Computed values

1. CaCdO$_{2}$ (space group P4/mmm, no. 123): r2SCANh static relative permittivity 15.5
2. cristobalite-like boron orthophosphate: HSE06 hybrid DFT static relative permittivity 4.6
3. SrCa3La2As2O12 (space group P1): r2SCANh static relative permittivity 17.0
4. LaYO2(O2) (space group P21/m): r2SCAN0 static relative permittivity 9.0
5. MgScO(BO3) (space group Pnma): r2SCAN meta-GGA static relative permittivity 11.1
6. In3AlP4 (space group I-42m): HSEsol static relative permittivity 11.2
7. LiPbP3O9 (space group P-1): r2SCANh static relative permittivity 10.6
8. Ba2HfTiO6 (space group P4mm): HSE06 hybrid DFT static relative permittivity 42.9; vs experimental value: BaHf0.5Ti0.5O3 (alloy, amorphous): static permittivity = 18 (film, at 100 kHz, as deposited at 400 C, approximate, capacitance-voltage)
9. LaGaTe$_{2}$ (space group R$\bar{3}$m, no. 166): HSEsol static relative permittivity 22.8
10. indium monoarsenide: HSEsol static relative permittivity 14.7; vs experimental value: static permittivity = 14.6 (300 K)
11. Gd$_{2}$W$_{4}$O$_{15}$ (space group P2$_{1}$/c, no. 14): r2SCAN+U+rVV10, with HSE06's ε∞ static relative permittivity 8.2
12. ScAlCO (space group P6$_{3}$mc, no. 186): HSE06 hybrid DFT static relative permittivity 17.7
13. Sc$_{3}$Ga$_{5}$O$_{12}$ (space group Ia$\bar{3}$d, no. 230): r2SCAN meta-GGA static relative permittivity 21.4
14. Lu$_{2}$MoO$_{6}$ (space group C2/c, no. 15): HSE06 hybrid DFT static relative permittivity 17.9
15. jadeite (NaAlSi2O6) (space group C2/c): r2SCAN meta-GGA static relative permittivity 7.1; vs experimental value: static permittivity = 10 (jadeite, 298 K)
16. Ga$_{4}$SnO$_{8}$ (space group C2/m, no. 12): r2SCANh static relative permittivity 9.4
17. HfSi$_{2}$O$_{6}$ (space group C2/c, no. 15): r2SCAN meta-GGA static relative permittivity 7.1
18. manganomanganic oxide (space group I4$_{1}$/amd, no. 141): r2SCAN, with HSE06's ε∞ static relative permittivity 11.3
19. Sr$_{2}$HfO$_{4}$ (space group P4$_{2}$/ncm, no. 138): r2SCAN0 static relative permittivity 18.2
20. ZnInAlSe$_{4}$ (space group I$\bar{4}$, no. 82): r2SCAN meta-GGA static relative permittivity 9.3
21. thortveitite-type scandium digermanate: r2SCAN0 static relative permittivity 13.4
22. In2S3 (space group Imm2): HSE06 hybrid DFT static relative permittivity 10.7; vs experimental value: In2S3 (β, I41/amd): static permittivity = 13.5 (300 K, n-type)
23. CdZnTe$_{2}$ (space group I$\bar{4}$2d, no. 122): HSEsol static relative permittivity 10.0
24. tetragonal Ag2CuTaTe4 (space group P-42m, #111): HSEsol static relative permittivity 7.1